## geikielite (MgTiO3) (R-3), +1% biaxial strain in the (11-20) plane
DFT (r2SCAN) results
calculated band gap E_g: 4.0 eV
measured: unstrained MgTiO3 (R-3): band gap = 3.7 eV (298 K)